DFT results

| Compound | Functional | CBM of the second layer relative to the first layer [eV] | VBM of the first layer relative to the second layer [eV] | Computed E_g(first layer) [eV] | Computed E_g(second layer) [eV] |
|---|---|---|---|---|---|
| Ga0.3125Al0.6875P/AlP interface grown on GaAs0.4375P0.5625(001) | HSE06 with spin–orbit coupling | -0.158 | 0.191 | 2.089 | 2.122 |